Simulation summary

| crystal | symmetry | method | remark | formation energy [eV per atom] |
|---|---|---|---|---|
| Sr2Mg2ZnAu3In4 | Cm | r2SCAN+rVV10 | doubtful: it includes the strain energy of another functional's geometry | -0.51 |